First-principles data

Within PBEsol on HSE06 geometries, C on O's site next to Hf on Al's site in α-Al2O3 (R-3c) (charge 0, spin 1/2, about C1 symmetry, nucleus: Al with 5 O at 1.83 to 2.09 Å and 1 C at 1.94 Å, 1.94 Å from the atom with the most spin) (remark: the isotropic part lacks core polarization) is found to have a ²⁷Al isotropic hyperfine coupling constant of -23.1 MHz and a b(²⁷Al) = (A_∥ − A_iso)/2 of 2.35 MHz.